Computed values

Task: estimate the PBEsol result for neutral V_Sc (site 2 of 2) in ScAuSi in No. 187 (24-atom host supercell) (remark: doubtful: the average over energy may be far from the value at the Fermi level itself, and can even change the other way).
Answer: electronic DOS in a window of about ±0.4 eV centered on the Fermi energy 0.377 states/eV per atom